According to DFT (r2SCAN), diffusion of the pair of substitutional Al and a vacancy on Si sites in bulk fluorite CoSi2 (remark: not checked against measurements) has a barrier to migration of 2.02 eV.
According to DFT (r2SCAN), a Zn atom (bonded to 4 O; 3.71 Å from the defect) at an O vacancy (charge +2; the missing O was bonded to 2 Ga and 1 Zn; nearest metals Zn at 2.6 Å, Zn at 3.0 Å, Ga at 3.1 Å, Ga at 3.2 Å and Ga at 3.6 Å) in amorphous GaZnO_x (Ga/Zn = 2/1) (remark: not checked against measurements; a learned potential made the glass; without the cell's charged background, about 0.2 eV higher per unit of positive charge; with the core hole its sign may differ) has an initial-state zinc 1s core-electron binding energy minus its mean value in the film without defects of -0.47 eV and a Zn 1s binding energy shift without final-state effects, relative to the same atom in the absence of the defect of -0.03 eV.
At the optB86b-vdW on r2SCAN geometries level, the Sc_Ti defect in titanium monosilicide (Pnma) (remark: not checked against measurements) shows a dissolution energy of Sc with elemental bulk Sc and Ti as reference states of 0.13 eV.
According to r2SCAN+rVV10, the reaction PH2C(CH3)3(g) → PHC(CH3)3* + H* (dissociative adsorption) at the two atoms of one dimer (bare As and bare As) on clean AlAs(001)-c(4×4)β (the dimer is the middle one of its block, 1.28 nm² cell) (remark: other bonds change too) has a d(P–As) of the new bond in the product of 2.40 angstrom and a d(H–As) of the new bond in the product of 1.52 angstrom.
According to DFT (r2SCAN), F at the asymmetric 52.2° grain boundary (3 -4 0)/(2 -11 10) (Σ75) in CsCl-type RuAl (lowest arrangement found, 3.0 solute atoms per nm²) (remark: not checked against measurements; the solute changed the boundary's structure; counted from an added atom in the bulk, though it's lower there on a host's site) has a segregation energy from an interstitial site in bulk RuAl (negative if bound) (mean per solute atom) of -3.79 eV.
According to r2SCAN+rVV10, a C atom (in C4H9S; bonded to 3 H and C) of reacted BuSH (split into C4H9S (on Si) and H (on Si)) on bare Pnma-NiSi(010) (shortest cell edge along b) (adsorption density 0.89 nm⁻²) (remark: the thin slab distorts; the surface is metastable, as it has a lower form; other products may be lower) has a C-H bond distance of 1.09 angstrom, an interatomic distance between bonded C atoms of 1.52 angstrom and a vertical distance above the highest heavy atom of the adsorbate-free surface of 4.5 angstrom.
According to r2SCAN-D4/SMD//B3LYP-D4, the aqueous oxidation of the Si-Si bond of SiH(OSiH3)(SiH3)-SiH3 (a cluster model of silicon's native oxide) by H2SO5 (+3 explicit H2O, [preassociated etchant] = 1 M, stepwise oxidation) (remark: this method missed its lab check) has a relative Gibbs energy of the pre-reactive complex (25 °C, separated reactants as zero) of 30.0 kJ mol⁻¹, a G(TS1) − G(separated reactants) for Si–O bond formation with H transfer at 25 °C of 101.1 kJ mol⁻¹, a G(adduct intermediate) − G(separated reactants) at 25 °C of 80.2 kJ mol⁻¹, a free energy of the second transition state (Si–O bond forming, Si–Si and O–O bonds breaking, hydrogen transfer) with respect to the isolated reactants at 25 °C of 71.9 kJ mol⁻¹ and a relative Gibbs energy of the post-reaction complex (25 °C, separated reactants as zero) of -485.8 kJ mol⁻¹.
According to one-shot HSE06 on r2SCAN+rVV10 orbitals and geometries, an unsupported 8-cation-layer HfO2 (210) slab cleaved from the antipolar Pbca phase (reference cell for hkl: 10.0 × 5.2 × 5.0 Å, adsorbate loading per face: 6 H2O per 73 Å²) (remark: not checked against measurements; sensitive to the arrangement of H; the k-mesh can miss a band edge) has an electron affinity from the bulk CBM, averaged over both surfaces of 0.96 eV.
According to RPBE//rev-vdW-DF2, cleavage of SiHCl3* into SiHCl2* + Cl* on a TaSi2(10-12) slab terminated by Si and pre-covered by 3.9 N(CH3)2 per nm² (periodic surface cell of 1.53 square nanometres) (remark: the barrier may be too low, as DFT didn't follow the whole path) has an Ea,app (from the gas-phase reactant) of 1.95 eV.
According to DFT (r2SCAN), the B_Al–Mg_Al center in wurtzite aluminium nitride (P63mc) (charge +1, Cs symmetry, local vibrational mode: the highest of 2, mainly a stretch of N-B) has a change in harmonic wavenumber when the defect's boron-11 atom is replaced by boron-10 of 32.4 1/cm and an isotopic shift in harmonic frequency on replacing ¹⁴N with ¹⁵N at a site 1.48 Å from the defect's B of -10.1 1/cm.
At the hybrid DFT (HSE06) level, V_Al near the interface of coherently strained Al0.5Ga0.5N on GaN(0001) (6.0 Å into the Al0.5Ga0.5N from interface 2, the N-face (000-1) of GaN against Al0.5Ga0.5N, site bonded to 4 N) (remark: one site in one model; a broken-symmetry spin state; this method missed its lab check) shows a U_eff (q = 0) of 0.69 eV.
According to DFT-LDA, yttrium-doped HfO2 in the polar Pca2_1 phase, Y on 6.25% of cation sites with compensating V_O on 1.56% of O sites ((111) thin film, in-plane biaxial strain +2%, one Hf30Y2O63 quasirandom supercell, homogeneous ferroelectric switching along the Pbcm path in which O²⁻ penetrates the cation planes) (remark: not checked against measurements) has a switching barrier Eb of 174.8 meV per formula unit, a ΔE(reversed − initial), same dopant site occupancy of -3.1 meV per formula unit and a spontaneous polarization Ps (half the switched charge along c) of 69.9 μC/cm2.
At the DD-PBE0 on HSE06 geometries level, the Co_Sn defect in rutile tin(IV) oxide (charge 0, spin 1/2, about D2h symmetry, nucleus: Sn with 6 O at 2.06 to 2.07 Å, 5.85 Å from the atom with the most spin, mean of 4 alike) (remark: the isotropic part lacks core polarization) shows an isotropic ¹¹⁹Sn hyperfine coupling constant A_iso of -3.25 MHz and an axial component b of the tin-119 hyperfine tensor (A∥ = A_iso + 2b) of -0.10 MHz.
According to r2SCAN+rVV10, the band of the O-H stretch of OH bonded to two Zn (one mode per cell) at the reacting site before the step O-H* + O-ZnEt* → (O)2Zn* + C2H6 (earlier: ZnEt2 binds at O-H and loses Et as C2H6) on amorphous InGaZnO4 with 6.9 OH per nm² (1.2 nm² cell) (remark: such values missed their lab check in r2SCAN+rVV10; one small patch, and a learned potential made the glass) has a harm. freq. of 3759 1/cm, an anharmonic frequency (Morse estimate) of 3569 1/cm and a harmonic wavenumber ν̃ of the deuterated analogue (D instead of H) of 2736 1/cm.
At the DFT (r2SCAN) level, a Ga atom (neighbours O at 1.91, 1.91, 1.95, 1.96, 1.98 and 2.29 Å; nearest metal Ga at 2.88 Å; 2.48 Å from the defect) at interstitial H (charge +1; as a hydroxyl; nearest metals Ga at 2.4 Å, Ga at 2.5 Å, Ga at 2.5 Å, Ga at 2.6 Å and Ga at 3.0 Å) in amorphous Ga2O3 (remark: not checked against measurements; a learned potential made the glass; without the cell's charged background, about 0.2 eV higher per unit of positive charge; with the core hole its sign may differ) shows an initial-state gallium 1s core-electron binding energy minus its mean value in the film without defects of -0.25 eV and a Ga 1s binding energy shift without final-state effects, relative to the same atom in the absence of the defect of 0.29 eV.
At the transition-state theory on HSE06-D3(BJ)//r2SCAN+rVV10 level, the ligand transfer F* + HBr → Br* + HF, which hands Br to a top La atom (originally bonded to 9 F) on (0001)-oriented LaF3 surface (in-plane supercell area: 1.33 nm2) (remark: r2SCAN+rVV10 missed its lab check on barriers; a lower path may exist; the products lie above the transition state) shows a log10(k/s⁻¹) from the adsorbed state at 150 °C of 11.1, a log10(k/s⁻¹) from the adsorbed state at 250 °C of 11.3 and a log10(k/s⁻¹) from the adsorbed state at 350 °C of 11.4.
At the rev-vdW-DF2 level, AlH adsorbed on Al/Cu-terminated θ-CuAl2(101) shows a total net Bader charge summed over the adsorbate atoms of 0.36 e, a work function change upon adsorption at one adsorbate per 1.41 nm² of 0.11 eV and a highest harmonic vibrational frequency of the adsorbate of 1796 1/cm.
At the DD-RSH-CAM level, the Fe_Y defect in trigonal yttrium oxide fluoride (remark: less sure for a partly filled d or f shell; a charge may not be stable; the carriers may be the host's own; the host's gap may be too wide; this method missed its lab check) shows a (2+/+) level relative to the valence band maximum of 1.78 eV and a (2+/+) level's depth below the conduction band minimum of 6.74 eV.
At the TASK on r2SCAN geometries level, AlN (P63mc) with S on 6.25% of the N sites (3.0×10²¹ cm⁻³) (periodic array of neutral dopants, at the undoped r2SCAN lattice, no spin-orbit coupling) (remark: not checked against measurements) shows a calculated host Eg without dopants of 5.876 eV and a calculated gap between occupied and unoccupied bands of the doped supercell at the sampled k-points of 1.497 eV.
At the r2SCAN+rVV10 level, a rutile cell of 16 TiO2 formula units in which 2 Y and 1 Mo occupy Ti sites (most stable configuration found, cell and ions fully relaxed, P1 symmetry, ideal rutile axes (a ≤ b)) (remark: not checked against measurements; the rutile cell is partly reconstructed; the rutile cell can't hold a distortion that may lower it; the cell is polar, so this may be a frozen ferroelectric's response; undoped rutile TiO2 comes out much too soft; includes local shifts around the defects) shows an ionic polarization P_ion (nominal charges) of 10.3 μC/cm2.
According to DFT (r2SCAN), a Zn atom (bonded to 4 O; to 5 O without the defect; 2.36 Å from the defect) at an O vacancy (charge 0; the missing O was bonded to 1 Ga and 3 Zn; nearest metals Ga at 1.6 Å, Zn at 1.6 Å, Zn at 2.1 Å, Zn at 2.4 Å and Ga at 3.4 Å) in amorphous phase of In-Ga-Zn-O with 1:3:6 cation stoichiometry (remark: not checked against measurements; a learned potential made the glass; with the core hole its sign may differ) has an initial-state zinc 1s core-electron binding energy minus its mean value in the film without defects of 0.07 eV and a Zn 1s binding energy shift without final-state effects, relative to the same atom in the absence of the defect of 0.46 eV.
At the RPBE on r2SCAN geometries level, Ni in solid solution in niobium(III) nitride (P-6m2) (chemical potentials bounded by the elemental phases or spontaneous vacancy formation, competing compounds not considered) (remark: not checked against measurements) shows a Nb-rich equilibrium activation enthalpy of interstitial diffusion, with its most stable site as the zero of energy of 6.15 eV and a N-rich equilibrium activation enthalpy of interstitial diffusion, with its most stable site as the zero of energy of 8.06 eV.
At the ωB97M-V/SMD//B3LYP-D4 level, the aqueous cleavage of the Si-N bond of Si(CH3)(NH2)2-NHSiH3 (a cluster model of SiCN) by water (helped by NH3) (3 further explicit waters, etchant at 1 mol/L, associative path) (remark: this method missed its lab check; the change with temperature is unreliable; ωB97M-V's Si-N barriers are far below those from measured etch rates) shows a maximum Gibbs energy rise from the reactants or any minimum to a later transition state at 80 °C of 93.9 kJ mol⁻¹ and a log₁₀(k_TST/s⁻¹) per bond (80 °C, [etchant] = 1 M) of -1.0.
At the BEEF-vdW on rescaled rev-vdW-DF2 geometries level, Ir_W in the outermost atomic layer of W(100) (remark: the same calculation in rev-vdW-DF2 missed its lab check on pure metals) shows a formation energy of substitutional Ir on the W site (referenced to the elemental solids) of -1.12 eV and a segregation energy relative to the equivalent site 4.6 Å below the surface (negative if this site is favored) of -1.64 eV.
According to r2SCAN ΔSCF on r2SCAN+rVV10 geometries, an O atom (in C4H11O3Ti; bonded to C and Ti) of the adsorbed product of the step O-Ti(OEt)3* + H2O → O-Ti(OH)(OEt)2* + EtOH (earlier: Ti(OEt)4 monomer binds at O-H and loses OEt as EtOH) on hydroxylated anatase TiO2(001) surface (4.7 terminal OH/nm²) (adsorption density 0.78 nm⁻²) (remark: not checked against measurements; the real surface's full reconstruction is left out; the product may have lower forms) has a core-level O 1s binding-energy shift (relative to O bonded to C and Ti in gaseous Ti(OEt)4) of -0.09 eV, an initial-state part of the O 1s shift (relative to O bonded to C and Ti in gaseous Ti(OEt)4) of 1.08 eV and a final-state (screening) part of the O 1s shift (relative to O bonded to C and Ti in gaseous Ti(OEt)4) of -1.17 eV.
According to hybrid DFT (HSE06), Nb on Zr's site next to Y on Zr's site in monoclinic ZrO2 (P21/c) (charge +1, spin 1/2, about C1 symmetry, nucleus: O with 3 Zr at 2.07 to 2.19 Å, 2.68 Å from the atom with the most spin) has a ¹⁷O isotropic hyperfine coupling constant of -10.2 MHz, an anisotropic ¹⁷O hyperfine coupling constant b (A∥ = a + 2b) of -10.7 MHz, a ¹⁷O quadrupolar coupling constant CQ of 0.96 MHz, an electric field gradient asymmetry parameter of 0.84, a net unpaired spin inside the atomic Voronoi polyhedron of 0.062 electrons and a l = 0 projected spin population in the atom's PAW sphere of 0.002 electrons.
At the DFT (r2SCAN) level, S on the Si site at the tetragonal MoSi2(110)/N-terminated wurtzite AlN(000-1) coincidence interface (1 solute per 0.71 nm², 4:9 surface unit cell match, twist angle 0.1°, AlN strain -2.8% and -3.1%) (remark: not checked against measurements; an idealized interface, with no sites tried inside the AlN) shows a ΔE_seg for the lowest-energy segregation site, bulk MoSi2 substitutional reference (negative = attractive) of -1.28 eV.
According to r2SCAN ΔSCF on r2SCAN+rVV10 geometries, a surface Co atom (bonded to 9 Co, and to Al of the adsorbate; level with the adsorbate-free surface's top heavy atom; one of 3 alike) beside the adsorbed product of the step AlMe3 → AlMe2* + Me* on clean Co(0001) surface (adsorption density 1.19 nm⁻²) (remark: its lab check passed, but had no case like this; its calibration, in a metal, may not carry over; the product may have lower forms; about the mean of a spin-split line) has a binding energy of the Co 2p3/2 photoemission line (zero at the Fermi level, calibrated using one measured line) of 778.35 eV.
According to DFT (r2SCAN), sodium interstitial migration in tungsten mononitride (Pm-3m) has a Bader charge on Na in the most stable configuration of 0.80 e, a m_Na, lowest-energy state of 0 μB, a defect-induced volume change upon relaxation, lowest-energy state of 5.5 Å^3 and a minimum Na-N distance in the ground state of 2.12 angstrom.
At the DFT (r2SCAN) level, tetragonal (P42/nmc) ZrO2 with Ho on 6.25% of the cation sites and compensating vacancies on 1.56% of the O sites (stress-free, one quasi-random Zr30Ho2O63 cell) (remark: the same calculation in r2SCAN+rVV10 missed its lab check) shows a direction-averaged clamped-strain static permittivity of 46.8, a minimum principal value of the static relative permittivity tensor at fixed strain of 20.6, an intermediate principal static dielectric constant at constant strain of 58.2 and a largest eigenvalue of the static dielectric tensor at fixed strain of 61.6.
According to hybrid DFT (HSE06), the Cl_C–N_i center in 4H-carborundum (P63mc) (4H polytype, charge -1, spin 1/2, on the hexagonal site of C, about Cs symmetry, nucleus: C with 4 Si at 1.85 to 1.89 Å, 4.27 Å from the atom with the most spin, mean of 2 alike) has a ¹³C hyperfine tensor eigenvalue with the smallest absolute value of 13.1 MHz, a principal ¹³C hyperfine coupling constant of intermediate magnitude of 13.4 MHz, a largest-magnitude principal value of the ¹³C hyperfine tensor of 15.8 MHz and a core spin-polarisation contribution to the ¹³C Fermi contact term of -0.48 MHz.
According to HISS + transition-state theory with r2SCAN prefactors, one H sitting in an O vacancy of amorphous In-Ge oxide having In:Ge = 5:1 (mean value over the sites) (remark: a learned potential made the glass; not checked against measurements; in r2SCAN it would probably ionise first at some sites) has a log10 k_hop(100 °C) in s⁻¹, minimum-Ea H migration between metal cations, defect charge +1 of -6.6, a log10 k_hop(250 °C) in s⁻¹, minimum-Ea H migration between metal cations, defect charge +1 of -1.1 and a log10 k_hop(400 °C) in s⁻¹, minimum-Ea H migration between metal cations, defect charge +1 of 1.9.